Calculated properties

B6N4O3 (space group Fdd2), (311) surface plane; r2SCAN; surface energy: 1.5 J/m²
orthorhombic CoSe2 (space group Pnnm), (110) surface; r2SCAN; surface energy: 0.6 J/m²
Ni2Zr (space group Fd-3m), (331) surface plane, NSP calculation; r2SCAN; surface energy: 2.1 J/m²
Ge3K2LiRbSi (space group Pmn21), (102) surface plane; r2SCAN (remark: may be polar); surface energy: 0.4 J/m²
CoLiPb8Pd8Zr8 (space group P-42m), (001) surface plane; r2SCAN; surface energy: 1.4 J/m²
Mn2FeN2 (space group I4/mmm), (001) surface; r2SCAN; surface energy: 1.1 J/m²
GeSSe2 (space group Cc), (110) surface plane; r2SCAN; surface energy: 0.3 J/m²
Bi8Br18Ca21 (space group Fm-3m), (311) surface plane; r2SCAN (remark: may be polar); surface energy: 0.5 J/m²
AsNbPV (space group P21/m), (011) surface plane; r2SCAN; surface energy: 1.5 J/m²
B20 CoSi, (201) surface plane, NSP calculation; r2SCAN; surface energy: 2.2 J/m²
Cr2O4Si (space group Fddd), (113) surface plane; r2SCAN; surface energy: 1.1 J/m²
NaBiO2 (space group C2/c), (110) surface; r2SCAN; surface energy: 0.4 J/m²